{"formula": "Cl diffusion along the fcc Rh Σ3[1-10](112) STGB", "xc": "DFT (PBEsol)", "remark": "the same calculation in r2SCAN missed its lab check", "segregation energy from its most stable site in bulk Rh (negative if bound) [eV]": -1.10}
{"formula": "N diffusion along the coincidence interface of Rh(111) with N-terminated WC-type TaN(0001)", "case": "16:13 lattice match, 13.9° rotation, strains of 1.5% and 1.5% in TaN", "xc": "RPBE", "remark": "the same calculation in r2SCAN missed its lab check; an idealized interface", "segregation energy from its most stable site in bulk Rh (negative if bound) [eV]": -0.39}
{"formula": "F diffusion along the coincidence interface of Rh(111) with bcc Ta(110)", "case": "CSL-type match of 6:5 surface cells, in-plane rotation 19.5°, Ta strain -0.4% and -2.4%", "xc": "r2SCAN meta-GGA", "remark": "this method missed its lab check; an idealized interface; metastable, as the host can rebuild around the defect; the defect probably lies lower away from the interface", "segregation energy from its most stable site in bulk Rh (negative if bound) [eV]": -1.47}